Computed values

Ba<sub>2</sub>Sr<sub>4</sub>Al<sub>3</sub>Sb<sub>3</sub>O<sub>18</sub> (P-3m1, No. 164) | DFT-r2SCAN | formation energy: -2.75 eV per atom
Mn2Rh3Sb (P-3m1) | DFT-r2SCAN | formation energy: -0.52 eV per atom
B2HoNi2 (C2/c) | DFT-r2SCAN | formation energy: -0.62 eV per atom
Dy2O2(O2) (C2/m) | DFT-r2SCAN | formation energy: -3.27 eV per atom
CaGaAlO4 (Imma) | DFT-r2SCAN | formation energy: -2.77 eV per atom
MnAu<sub>3</sub>Sn<sub>4</sub> (P-3m1, No. 164) | DFT-r2SCAN | formation energy: -0.13 eV per atom
NaSr<sub>2</sub>Zr<sub>4</sub>Zn<sub>12</sub> (R3m, No. 160) | r2SCAN+rVV10 | formation energy: -0.30 eV per atom
AlSi<sub>12</sub>C<sub>12</sub>NH (P-3m1, No. 164) | DFT-r2SCAN | formation energy: -0.37 eV per atom